Computed values

Formula	Space group	Case	Theory	Remark	Result
hexagonal Fe₂Mo intermetallic	#194	-	vdW-DF2	doubtful	average DOS within approximately ±0.4 eV of the Fermi level 1.161 states/eV per atom; spin polarization ratio near the Fermi energy 12.03 %; largest local spin magnetic moment μ_spin 1.180 μB
orthorhombic PbMn₂N₃ (lead manganese nitride)	#63	-	TM	-	average DOS within approximately ±0.4 eV of the Fermi level 0.607 states/eV per atom
orthorhombic V₄CoNi₃Si₄ (vanadium cobalt nickel silicide)	#25	-	vdW-DF2	-	average DOS within approximately ±0.4 eV of the Fermi level 0.677 states/eV per atom
CdHgSe2	Fd-3m	-	vdW-DF-C09	-	average DOS within approximately ±0.4 eV of the Fermi level 0.382 states/eV per atom
AgCd5	I4/mcm	-	HSE06	-	average DOS within approximately ±0.4 eV of the Fermi level 0.279 states/eV per atom
Ag12In3Bi	Im-3m	-2.4% uniaxial strain along [001]	MS1	doubtful: the k-mesh, or the interpolation on it, may be too coarse	average DOS within approximately ±0.4 eV of the Fermi level 0.298 states/eV per atom
Ti4Mn3Fe	I4/mmm	-	PBEsol	-	average DOS within approximately ±0.4 eV of the Fermi level 1.057 states/eV per atom
hexagonal WTa₃Te₈ (tungsten tantalum telluride)	#187	at a pressure of 4 GPa	rev-vdW-DF2	-	average DOS within approximately ±0.4 eV of the Fermi level 0.614 states/eV per atom
Ga5Al3Bi8	Amm2	-	TPSS	-	average DOS within approximately ±0.4 eV of the Fermi level 0.086 states/eV per atom
tetragonal Ta₂MnPd₉ intermetallic	#139	ε_[100] = -1.2%, uniaxial	PBEsol	not the ground state	average DOS within approximately ±0.4 eV of the Fermi level 0.513 states/eV per atom; spin polarization ratio near the Fermi energy 5.25 %; largest local spin magnetic moment μ_spin 4.183 μB; E_strain 1.920 meV atom⁻¹; uniaxial stress σ (positive in tension) -3.489 GPa
monoclinic Cu₃AlGa₂Te₆ (copper aluminum gallium telluride)	#8	Cm site ordering, fraction of unlike pairs = 33%	r2SCAN	-	average DOS within approximately ±0.4 eV of the Fermi level 0.272 states/eV per atom; total energy with respect to the P31m-ordered phase 9.104 meV atom⁻¹
TaSn3S8	P-3m1	-1.5% biaxial strain in the (0001) plane, other dimensions held	rev-vdW-DF2	-	average DOS within approximately ±0.4 eV of the Fermi level 0.179 states/eV per atom; E_strain 5.535 meV atom⁻¹; average in-plane normal stress (+ tensile, − compressive) -2.675 GPa
cubic BaCrF₆ (barium chromium fluoride)	#225	120° spin spiral	PBEsol	-	average DOS within approximately ±0.4 eV of the Fermi level 0.524 states/eV per atom; largest local spin magnetic moment μ_spin 1.577 μB
monoclinic Sc₃Y₃AsS₅	#8	-	HSE06	-	average DOS within approximately ±0.4 eV of the Fermi level 0.371 states/eV per atom
trigonal IrGe₄ (iridium germanide)	#152	ε_[11-20] = +1%, uniaxial	r2SCAN+SOC	-	average DOS within approximately ±0.4 eV of the Fermi level 0.206 states/eV per atom
Pt3CuNiAl3	I4mm	+2% biaxial strain in the (100) plane, other dimensions held	PBEsol	-	average DOS within approximately ±0.4 eV of the Fermi level 0.476 states/eV per atom; E_strain 10.91 meV atom⁻¹; average in-plane normal stress (+ tensile, − compressive) 6.748 GPa